DFT results

PBEsol predicts that trigonal Li3AcBi2 in P-3m1, no. 164 has a Hill shear modulus of 26.52 GPa, a VRH Young's modulus of 64.59 GPa, a C11 of 80.47 GPa, a C12 of 13.64 GPa, a C13 of 19.27 GPa and a C33 of 78.01 GPa.
BLYP gives the (001) face of orthorhombic Hf2NiC in Cmcm, no. 63 (8.4 Å film) a vacuum work function of 2.86 eV.
PBEsol gives monoclinic NbP2 in C2/m, no. 12 a formation enthalpy of -0.81 eV/atom.
PBEsol predicts that hexagonal ScZr8 in P6/mmm, no. 191 has a density of electronic states g(E) within roughly 0.2 eV on either side of the Fermi level of 0.692 states/eV per atom, a Hill shear modulus of 52.11 GPa, a VRH Young's modulus of 132.6 GPa, a C11 of 178.9 GPa, a C12 of 67.23 GPa and a C13 of 43.26 GPa.
HSE06 gives In incorporated on the B sublattice (In_B) in cubic BAs in F-43m, no. 216 (1 in 27) a calculated largest energy gap near the Fermi level of 1.663 eV and a calculated ε(lowest unoccupied) − ε(highest occupied) of 1.663 eV. Experiment gives undoped BAs (zincblende, F-43m) a band gap of 1.82 eV.
r²SCAN gives Sb substituting for Ta (site 1 of 2) in Ta3PbS6 in P63/mcm (1 in 12) a substitutional energy of 5.06 eV.
HSE12s predicts that a neutral Zr interstitial (Zr_i) in hexagonal ZrTiCSe in P-6m2, no. 187 (32-atom cell) has a density of electronic states g(E) within roughly 0.4 eV on either side of the Fermi level of 0.322 states/eV per atom.
LDA predicts that the (010) face of monoclinic Bi2InS4I in C2/m, no. 12 (9.8 Å film) has a valence band maximum below the vacuum level of 5.73 eV.